Calculated properties

r²SCAN on HSE06 geometries run on monoclinic HfO₂, W_Hf-Ca_Hf complex, charge -2, spin 1, about C1 symmetry, nucleus: O with 1 W at 1.97 Å, 1 Hf at 2.00 Å and 1 Ca at 2.34 Å, 1.97 Å from the atom with the most spin finished: CQ(¹⁷O) = -2.64 MHz, atomic spin population (Voronoi partitioning) = 0.071 electrons